tetragonal CoSn₄ intermetallic (I4₁/acd, No. 142), (001) facet, 5.8 Å thin film / PBEsol / electron work function: 4.14 eV
orthorhombic Si₄CGe₃ (Pmm2, No. 25), Pb on the Si site (site 8 of 8), x_Pb = 12.5% / PBEsol / density of states within about 0.4 eV of the Fermi energy: 0.148 states/eV per atom
WC-type molybdenum monocarbide / optB88-vdW / density of states within about 0.4 eV of the Fermi energy: 0.236 states/eV per atom
orthorhombic Sr₂LaIr₆Si₆ (strontium lanthanum iridium silicide) (Fmmm, No. 69) / BLYP / density of states within about 0.4 eV of the Fermi energy: 0.320 states/eV per atom
tetragonal YNbSn intermetallic (P4/nmm, No. 129), neutral Y self-interstitial, 24-site supercell, all Δμ = 0 relative to the elemental phases / SCAN+rVV10 (remark: doubtful: it includes the strain energy of another functional's geometry) / defect formation energy: 3.30 eV
Ti2TaSb (P42/mmc) / MS-PBEl / density of states within about 0.4 eV of the Fermi energy: 1.240 states/eV per atom
tetragonal WIr₂Al intermetallic (P4/mmm, No. 123), (110) facet, 6.0 Å thin film / HSE12s+SOC / electron work function: 4.88 eV
PtPd3 (P-6m2), (11-20) surface, 5.5 Å film / HSE06 (remark: doubtful: it includes the strain energy of another functional's geometry) / surface energy per unit area: 1.68 J/m2